| compound | space group | case | functional | result |
|---|---|---|---|---|
| ordered TaVW<sub>0.5</sub>Mo<sub>0.5</sub> | P4mm, tetragonal | fixed Ta<sub>2</sub>V<sub>2</sub>WCr cell | r2SCAN meta-GGA | average nearest-neighbor distance 2.647 angstrom; ⟨d<sub>NN</sub>⟩ (Mo site, 14-fold coordination) 2.859 angstrom |
| TlGaSSe | P6<sub>3</sub>mc, hexagonal | +3.6% equibiaxial strain in (0001) | PET-MAD-S 1.6+D3(BJ) (machine-learned potential) | strain energy E<sub>s</sub> 16.95 meV per atom; mean in-plane normal stress in the tension-positive convention 2.791 GPa |
| ordered GaSb<sub>0.2</sub>As<sub>0.8</sub> | I-4, tetragonal | - | MGGAC | computed smallest valence-to-conduction band gap at the same k-point 1.814 eV |
| ordered Sn<sub>0.125</sub>Si<sub>0.875</sub> | P-4m2, tetragonal | (001) biaxial strain, ε<sub>∥</sub> = +2.4%, ε<sub>⊥</sub> = 0 | r2SCAN meta-GGA | computed smallest valence-to-conduction band gap at the same k-point 0.551 eV |
| SrCaPdGa | Amm2, orthorhombic | - | AM05 | volume 27.0 Å3/atom |
| Ti<sub>2</sub>Mn<sub>3</sub>Fe | R-3m, rhombohedral | - | SevenNet-0 (machine-learned potential) | volume 12.6 Å3/atom |
| Hf2Ti2C | P-3m1 | on the lattice of Hf2Ti2O | r2SCAN meta-GGA | DOS within ~0.2 eV of E<sub>F</sub> 0.619 states/eV per atom |
| HfTe | I4<sub>1</sub>md, tetragonal | [110], [001] shear strain component = +2.25% | HSE12s | computed band gap 0.00 eV |